Calculated properties

zinc-blende BeTe / LDA / cell volume per atom: 21.4 Å³/atom
InKI2 (R3m) / GGA-PBEsol / cell volume per atom: 41.9 Å³/atom
AgNaF2 (P6_3/mmc) / PBEsol+D3(BJ) / optical transition energy (median): 8.110 eV
TiHf2S4Se2 (P3m1) / PBEsol+DMFT / maximum dynamically screened moment of a d shell in the paramagnetic state: 0.044 Bohr magnetons / highest instantaneous on-site magnetic moment of the d electrons: 1.437 Bohr magnetons
GaInZn4O7 (P6_3/mmc), (11-20) in-plane biaxial strain of -3.6%, no out-of-plane cell relaxation / GGA-PBEsol (remark: without LO-TO splitting) / highest-frequency Γ mode without LO–TO splitting: 694 1/cm
Al4AuMg (C2/m) / HISS+SOC (remark: without LO-TO splitting) / highest-frequency Γ mode without LO–TO splitting: 343 1/cm
Ru2LaGeP (I4mm) / HSE06 / bulk modulus K: 135 GPa
MoB (I4_1/amd) / GGA-PBEsol (remark: without LO-TO splitting) / highest-frequency Γ mode without LO–TO splitting: 672 1/cm